First-principles data

Compound; Symmetry; System; Method; Remark; Surface energy [J m⁻²]
Sr3Be2ZnSi3; Cmcm; (334) surface; r2SCAN; -; 1.0
V6Ni20ZnGa(001) surface; P2_1/m, No. 11; -; r2SCAN; -; 2.0
ordered In0.5Al0.5Sb(102) surface; I-42d, No. 122; -; r2SCAN; -; 0.5
Mg3Ta4O12F2(0001) surface; P3, No. 143; -; r2SCAN; -; 1.3
PtCuAl4(100) surface; P4/mmm, No. 123; -; r2SCAN; -; 1.5
Sc3Ni5B2(110) surface; P4/mbm, No. 127; -; r2SCAN; -; 2.0
LuCo2B2(103) surface; I4/mmm, No. 139; no spin; r2SCAN; -; 2.3
Bi3SbO8(11-1) surface; P-1, No. 2; -; r2SCAN; -; 0.8
Pt7AuO15F(01-11) surface; P3_1, No. 144; -; r2SCAN; -; 1.5
Co5Si(0001) surface; P6_3/mmc, No. 194; -; r2SCAN; -; 1.7
γ-Cu2V2O7(1-10) surface; -; -; r²SCAN+U; -; 0.5
GdGa18B5N24(012) surface; P1, No. 1; -; r2SCAN; may be polar; 1.6
LiCu2PS4; Pmn21; (110) surface; r2SCAN; -; 0.3
PbMg3Ti4O12(100) surface; Im-3, No. 204; -; r2SCAN; -; 1.7
Th2O2Se(0001) surface; P-3m1, No. 164; -; r2SCAN; -; 1.0
Li4BaAs2(10-11) surface; R-3m, No. 166; -; r²SCAN+rVV10; -; 0.6